Computed values

Calculations on a C vacancy near the interface of SiO2 on 4H-SiC(11-20) (0.8 Å into the 4H-SiC from interface 2, at a site bonded to 1 O + 3 Si) with r2SCAN (remark: one site in one model; one charge is only metastable; the same calculation in HSE06 missed its lab check) yield a transition level above valence band of 4H-SiC (-1/-2) of 3.24 eV.